DFT results

## ordered CdSnP0.5Sb1.5 [C2], -2.4% biaxial strain parallel to (001)
CAM-B3LYP results
calculated smallest direct gap: 2.354 eV